We ran PBEsol at r2SCAN's lattice on C on O's site next to N on O's site in monoclinic ZrO2 [P21/c] (charge +3, at a 3-fold site of O, C1 symmetry) and found that its bond length C-N (at the defect) is 1.189 Å.